Compound; Symmetry; Case; experiment; Theory; Remark; Result
titanium iridium oxide TiIrO₄; Cmmm; (100) surface plane, 12.7 Å thick film; -; LDA; -; mean density of states in a window of roughly ±0.2 eV centred on EF 0.456 states/eV per atom
Fe-Co-Ni-Sn compound Fe₃CoNi₂Sn₆; Cmmm; -; -; MACE-MPA-0 (machine-learned potential); -; bulk modulus B 110 GPa
tungsten molybdenum oxide WMoO₄; Cm; nanosheet, 1-layer slab; -; PBE+D3(BJ); -; electron affinity χ 5.37 eV
cadmium manganese telluride CdMnTe₂; P3̄m1; (101̄0) surface plane, 3.7 Å thick film; -; PBEsol; not the ground state; work function φ 4.60 eV
GaAlN2; Pmn21; (100) surface, 6.3 Å film; -; HSE06@PBE; -; electron affinity χ 3.30 eV
zirconium titanium tin sulfide ZrTiSn₂S₈; P2; nanosheet, 1-layer slab; -; PBE+D3(BJ); -; "mean nearest-neighbor separation 2.477 Å; thickness between the outermost atoms 2.961 Å; lattice constant a 6.221 Å; b 7.265 Å"
Rh-Cu compound RhCu₂; I4/mmm; (001) surface plane, 16.4 Å thick film; -; PBE; -; surface energy σ 1.53 J/m²
rhombohedral Bi(101̄1) surface; -; 15.1 Å thick film; Bi (rhombohedral, R-3m): work function = 4.34 eV; PBE; -; work function φ 4.24 eV